Simulation summary

Q: What does LDA give for NbCo2Ga [I4/mmm]?
A: The net magnetization is 0.46 μB/atom.
As measured, NbCo2Ga (L2_1, Fm-3m) has a saturation moment per atom of 0.347 μB.

Q: What does HSE06 give for AuNiO2 [P63/mmc] (on the lattice of AuRhO2)?
A: The net magnetization is 0.25 μB/atom.

Q: What does LDA (VWN) give for RhNiCu2 [Fm-3m]?
A: The net magnetization is 0.30 μB/atom.

Q: What does PBEsol give for TiCo3B [Pm-3m] (on the lattice of ZrCo3B)?
A: The net magnetization is 0.00 μB/atom.

Q: What does rSCAN give for L10 MnPd [P4/mmm] (+3% uniaxial strain along [001], other dimensions held)?
A: The net magnetization is 0.00 μB/atom.

Task: estimate the r2SCAN result for Rb2MoOBr5 [I4mm] (on the lattice of Cs2MoOBr5).
Answer: net magnetization 0.11 μB/atom

Q: What does r²SCAN+rVV10 give for D022 VPd3 [I4/mmm] (+1.5% shear strain between [100] and [001])?
A: The net magnetization is 0.31 μB/atom.

Q: What does PBEsol+U give for MoRuIrO6 [P3m1] (-1% biaxial strain in the (0001) plane)?
A: The net magnetization is 0.22 μB/atom.

Task: estimate the r2SCAN result for Ti4Co3Cu [Pmmm] (+4.5% shear strain between [100] and [010]) (remark: doubtful).
Answer: net magnetization 0.22 μB/atom

Q: What does r2SCAN give for MnFeIr2 [I-4m2]?
A: The net magnetization is 1.50 μB/atom.

Task: estimate the optB88-vdW result for MnZnGa [P4/nmm].
Answer: net magnetization 0.84 μB/atom

Task: estimate the r2SCAN result for Sc2TiGeN [P4/mmm] (on the lattice of Sc2TiSnN).
Answer: net magnetization 0.33 μB/atom

Q: What does LDA give for MnCoNiIn [F-43m]?
A: The net magnetization is 1.15 μB/atom.

Task: estimate the HSE06 result for AcCuF6 [C2/m] (at 5 GPa).
Answer: net magnetization 0.00 μB/atom

Q: What does HSE06 give for VFeF6 [R-3] (+2% biaxial strain in the (0001) plane, other dimensions held)?
A: The net magnetization is 0.38 μB/atom.

Task: estimate the r²SCAN+rVV10 result for L11 CuNi [R-3m] (remark: doubtful).
Answer: net magnetization 0.14 μB/atom